Computed values

crystal & symmetry & case & method & remark & result \\
\hline
tetragonal LuFeNO & P4/mmm & (110)-oriented surface, thickness t = 9.2 Å & vdW-DF & - & density of states within about 0.2 eV of the Fermi level 0.532 states/eV per atom; spin polarisation near the Fermi level -72.49 %; largest spin moment on one atom 3.420 μB \\
cubic TiTaFeCo & F-43m & (110)-oriented surface, thickness t = 4.2 Å & PBEsol+SOC & - & density of states within about 0.2 eV of the Fermi level 1.054 states/eV per atom; largest spin moment on one atom 0.001 μB \\
tetragonal Ni6SbTe2 & I4mm & (100)-oriented surface, thickness t = 7.5 Å & BEEF-vdW & - & density of states within about 0.2 eV of the Fermi level 0.876 states/eV per atom \\
AlB2-type BaGa2 & - & (11-20)-oriented surface, thickness t = 17.5 Å & DFT (PBEsol) & - & density of states within about 0.2 eV of the Fermi level 0.848 states/eV per atom \\
NiYb & - & (010) film, about 10 Å thick, with Ag for the outermost Ni & DFT (PBEsol) & doubtful: the average over energy may be far from the value at the Fermi level itself, and can even change the other way & density of states within about 0.2 eV of the Fermi level 6.625 states/eV per atom \\
monoclinic Ag4Cu & C2/c & (001)-oriented surface, thickness t = 9.2 Å & hybrid DFT (HSE06) & - & density of states within about 0.2 eV of the Fermi level 0.269 states/eV per atom \\
HfZr2CN2 & I4/mmm & (110) surface, 4.6 Å film & DFT (PBEsol) & - & density of states within about 0.2 eV of the Fermi level 0.430 states/eV per atom \\
SrPdP & P-6m2 & (11-20) surface, 8.2 Å film & r2SCAN+D3(BJ)-ATM+SOC & - & density of states within about 0.2 eV of the Fermi level 0.647 states/eV per atom \\
D019 La3Al & - & (0001)-oriented surface, thickness t = 13.4 Å & hybrid DFT (HSE06) & doubtful & density of states within about 0.2 eV of the Fermi level 0.802 states/eV per atom \\
tetragonal PdPtGe & P4/nmm & (100)-oriented surface, thickness t = 5.7 Å & DFT (r2SCAN) & doubtful & density of states within about 0.2 eV of the Fermi level 0.427 states/eV per atom \\
rhombohedral Ag2RhCl6 & R-3 & two-dimensional (2D) nanosheet, layer count 1 & BEEF-vdW & - & density of states within about 0.2 eV of the Fermi level 1.353 states/eV per atom \\
scandium nickel borocarbide & - & (100) slab, ≈8-Å-thick layer with the outermost Ni substituted by Pd, indices in the ordered crystal's lattice basis & hybrid DFT (HSE06) & - & density of states within about 0.2 eV of the Fermi level 0.398 states/eV per atom \\
HfPd2In & P4/mmm & (110) surface, 7.1 Å film & hybrid DFT (HSE06) & - & density of states within about 0.2 eV of the Fermi level 0.492 states/eV per atom \\
tetragonal Y2Sc3 & I4/mmm & (110)-oriented surface, thickness t = 9.5 Å & BEEF-vdW & - & density of states within about 0.2 eV of the Fermi level 2.388 states/eV per atom \\
rhombohedral ordered ScP0.5As0.5 & R-3m & - & r2SCAN+D3(BJ)+SOC & - & density of states within about 0.2 eV of the Fermi level 0.111 states/eV per atom \\
orthorhombic TaVSi & Pnma & (001)-oriented surface, thickness t = 15.7 Å & HSE12s & - & density of states within about 0.2 eV of the Fermi level 0.451 states/eV per atom \\
ZrCoPt2 & - & (100) slab, ~8 Å slab cut parallel to the {110} planes of the tetragonal parent structure & hybrid DFT (HSE06) & - & density of states within about 0.2 eV of the Fermi level 0.387 states/eV per atom; spin polarisation near the Fermi level -35.63 %; largest spin moment on one atom 2.087 μB \\
tetragonal Mg2Pd & I4/mcm & - & MS-PBEl & doubtful & density of states within about 0.2 eV of the Fermi level 0.246 states/eV per atom \\
Ag9Cu & P4/mmm & (101) surface, 8.5 Å film & BEEF-vdW & - & density of states within about 0.2 eV of the Fermi level 0.297 states/eV per atom \\
cubic MgFeRhPt & F-43m & (110)-oriented surface, thickness t = 4.3 Å & DFT (PBEsol) & - & density of states within about 0.2 eV of the Fermi level 0.859 states/eV per atom; spin polarisation near the Fermi level -41.13 %; largest spin moment on one atom 3.145 μB \\
monoclinic Ba4AuAg2 & C2/m & (110)-oriented surface, thickness t = 13.8 Å & hybrid DFT (HSE06) & - & density of states within about 0.2 eV of the Fermi level 0.665 states/eV per atom \\
tetragonal SrIrBN & P4/nmm & - & DFT (PBEsol) & - & density of states within about 0.2 eV of the Fermi level 0.426 states/eV per atom; shear modulus (Hill average) 67.18 GPa; Young's modulus (Hill average) 175.2 GPa; elastic constant C11 238.9 GPa; elastic constant C12 156.7 GPa; elastic constant C13 76.65 GPa \\
AuAg4 & I4/mmm & (101) surface, 8.5 Å film & DFT (PBEsol) & - & density of states within about 0.2 eV of the Fermi level 0.307 states/eV per atom \\
Ti2WB2 & - & (100) film, about 9 Å thick (on the ordered crystal's own axes), with Sc for the outermost Ti & hybrid DFT (HSE06) & - & density of states within about 0.2 eV of the Fermi level 0.423 states/eV per atom \\
cubic Ti2MoPd & Fm-3m & - & r2SCAN+SOC & - & density of states within about 0.2 eV of the Fermi level 0.424 states/eV per atom; mean Fermi velocity 3.813 10⁵ m/s \\
TiPdGe & P-6m2 & (11-20) surface, 10.6 Å film & DFT (PBEsol) & - & density of states within about 0.2 eV of the Fermi level 0.745 states/eV per atom \\
monoclinic La2CuSi2 & C2/m & (010)-oriented surface, thickness t = 8.4 Å & HISS & - & density of states within about 0.2 eV of the Fermi level 0.525 states/eV per atom \\
monoclinic NiAu2Sn4 & C2/m & - & DFT (PBEsol) & - & density of states within about 0.2 eV of the Fermi level 0.379 states/eV per atom \\
tetragonal ScHfCo2 & P4/mmm & (110)-oriented surface, thickness t = 4.4 Å & DFT (PBEsol) & - & density of states within about 0.2 eV of the Fermi level 0.920 states/eV per atom; largest spin moment on one atom 0.000 μB \\
orthorhombic TiTa6W5 & Immm & (001)-oriented surface, thickness t = 20.5 Å & DFT (PBEsol) & - & density of states within about 0.2 eV of the Fermi level 0.927 states/eV per atom \\
TaVB3 & Cmcm & (001) surface, 9.1 Å film & r2SCAN+SOC & - & density of states within about 0.2 eV of the Fermi level 0.280 states/eV per atom \\
Pt2Cu & Cmcm & (001) surface, 9.7 Å film & rev-vdW-DF2 & - & density of states within about 0.2 eV of the Fermi level 1.105 states/eV per atom \\